Simulation summary

FeNi$_{3}$B$_{2}$ (space group Fmm2); r2SCAN; B–B nearest-neighbor distance: 2.08 Å; NN Ni–B separation: 2.12 Å; NN Fe–B separation: 2.17 Å
CsHf$_{2}$(AsO$_{4}$)$_{3}$ (space group R-3c); r2SCAN; NN As–O separation: 1.68 Å; NN Hf–O separation: 2.06 Å; NN Cs–O separation: 3.13 Å
KMnCl3 (space group Pnma); r2SCAN+U; NN Mn–Cl separation: 2.43 Å; NN K–Cl separation: 3.19 Å
CoPt$_{3}$ (space group Pmm2); r2SCAN; NN Co–Pt separation: 2.70 Å; Pt–Pt nearest-neighbor distance: 2.71 Å
Co$_{2}$RhPt (space group I4/mmm); r2SCAN; NN Co–Pt separation: 2.62 Å; NN Co–Rh separation: 2.62 Å
Rb3Pb2PaSe6 (space group C2/m); r2SCAN+rVV10; NN Pa–Se separation: 2.80 Å; NN Pb–Se separation: 3.07 Å; NN Rb–Se separation: 3.37 Å
CaCoCl$_{4}$ (space group Cmcm); r2SCAN+U+rVV10; NN Co–Cl separation: 2.26 Å; NN Ca–Cl separation: 2.69 Å
ZrAgIn (space group P6$_{3}$/mmc); r2SCAN; NN Ag–In separation: 2.75 Å; Zr–Zr nearest-neighbor distance: 3.12 Å
Sr2Ag3AuGa4 (space group P-4m2); r2SCAN; NN Ag–Ga separation: 2.62 Å; NN Au–Ga separation: 2.62 Å; NN Sr–Ag separation: 3.41 Å
MgAg$_{2}$Ga$_{2}$ (space group C2/m); r2SCAN; NN Ag–Ga separation: 2.74 Å; NN Mg–Ga separation: 2.81 Å
Ca$_{2}$TiWO$_{6}$ (space group P2$_{1}$/c); r2SCAN+U; NN Ti–O separation: 1.94 Å; NN W–O separation: 2.00 Å; NN Ca–O separation: 2.35 Å
Na4CoIr3S8 (space group R-3m); r2SCAN; NN Co–S separation: 2.33 Å; NN Ir–S separation: 2.39 Å; NN Na–S separation: 2.83 Å
Y2Pt6Ge (space group C2/m); r2SCAN; NN Pt–Ge separation: 2.45 Å; NN Y–Pt separation: 2.96 Å
LaPd$_{6}$Cu$_{6}$ (space group Immm); r2SCAN; Cu–Cu nearest-neighbor distance: 2.49 Å; NN Pd–Cu separation: 2.58 Å; NN La–Pd separation: 2.97 Å
Hf$_{2}$TiNi$_{4}$Ge$_{4}$ (space group Immm); r2SCAN; NN Ni–Ge separation: 2.35 Å; NN Ti–Ge separation: 2.66 Å; NN Hf–Ni separation: 2.78 Å
C15 ZrIr$_{2}$; r2SCAN; Ir–Ir nearest-neighbor distance: 2.61 Å; NN Zr–Ir separation: 3.06 Å
Ti$_{6}$PtSb$_{2}$ (space group P-62m); r2SCAN; NN Ti–Pt separation: 2.55 Å; NN Ti–Sb separation: 2.79 Å
MgSe$_{2}$ (space group C2/m); r2SCAN+rVV10; Se–Se nearest-neighbor distance: 2.38 Å; NN Mg–Se separation: 2.71 Å
PrPmO$_{2}$S (space group P3m1); r2SCAN; NN Pm–O separation: 2.35 Å; NN Pr–O separation: 2.38 Å; NN Pm–S separation: 2.98 Å
TiTa$_{2}$Te$_{4}$ (space group C2/m); r2SCAN; NN Ta–Te separation: 2.75 Å; NN Ti–Te separation: 2.79 Å
ScHSe (space group P-6m2); r2SCAN; NN Sc–H separation: 2.08 Å; NN Sc–Se separation: 2.79 Å
RhPd$_{2}$Au (space group R-3m); r2SCAN; NN Rh–Pd separation: 2.72 Å; Au–Au nearest-neighbor distance: 2.79 Å
AgCoIO$_{6}$ (space group C2); r2SCAN; NN Co–O separation: 1.87 Å; NN I–O separation: 1.88 Å; NN Ag–O separation: 2.22 Å
HfNiP (space group P6$_{3}$/mmc); r2SCAN; NN Ni–P separation: 2.14 Å; NN Hf–Ni separation: 2.79 Å; NN Hf–P separation: 2.79 Å
KWSbO6 (space group Ima2); r2SCAN; NN W–O separation: 1.76 Å; NN Sb–O separation: 1.96 Å; NN K–O separation: 2.76 Å
K3La2PrS6 (potassium lanthanum praseodymium sulfide) (space group C2/m); r2SCAN+rVV10; NN Pr–S separation: 2.88 Å; NN La–S separation: 2.90 Å; NN K–S separation: 3.21 Å
CaMgAuAl (space group C2/m); r2SCAN; NN Au–Al separation: 2.63 Å; NN Mg–Au separation: 2.79 Å; NN Ca–Au separation: 2.97 Å
Ba3IrIn2 (space group C2/c); r2SCAN; NN Ir–In separation: 2.67 Å; NN Ba–Ir separation: 3.00 Å
Hf$_{4}$Co$_{3}$Ru (space group I4/mmm); r2SCAN; NN Hf–Co separation: 2.75 Å; NN Hf–Ru separation: 2.77 Å
Ag$_{3}$PtBr$_{6}$F$_{2}$ (space group C2/m); r2SCAN+rVV10; NN Ag–F separation: 2.09 Å; NN Pt–Br separation: 2.47 Å
SrMgCu$_{2}$ (space group P6$_{3}$/mmc); r2SCAN; NN Mg–Cu separation: 2.60 Å; NN Sr–Cu separation: 3.03 Å
Rb$_{2}$Ag$_{2}$F$_{7}$ (space group P-1); r2SCAN; NN Ag–F separation: 1.97 Å; NN Rb–F separation: 2.80 Å